formula  space group  system  functional  electron affinity (EA) [eV]
HfGeO4(100) slab  No. 113  11.6 Å slab  hybrid DFT (HSE06)  3.73